Calculated properties

[DFT (r2SCAN)] tetragonal TiSrO3 [I4/mcm], Ag substitutional on Ti (AgTi), μ_tot(q = +1) = 0 μB, μ_tot(q = 0) = 1 μB (remark: the same atoms are lower as another defect; one charge is never the lowest (negative U); the carrier changes its orbital on the way; depends on the cell's size; may include a distortion of the host itself; such barriers missed their lab check, and real ones can be far lower): activation barrier for capture of an electron at charge +1, Marcus model = 0.22 eV, classical hole capture barrier at charge 0 from the configuration coordinate diagram = 0.02 eV, Marcus barrier for valence-band hole capture by the 0 charge state = 0.03 eV